Simulation summary

crystal  symmetry  case  functional  remark  result
YMn2GeSi  I4mm  -  r2SCAN  doubtful  cell volume per atom 16 Å^3/atom
Ni2AgCu2Al5  No. 12  (010) plane strained biaxially by -1.2%  r2SCAN  -  DOS within ~0.2 eV of EF 0.262 states/eV per atom; average in-plane normal stress (+ tensile, − compressive) -3.283 GPa